Computed values

Ru4Ir (space group R-3m) by DFT (r2SCAN) → lattice parameter along the a axis 2.683 angstrom, unit cell dimension c 32.92 angstrom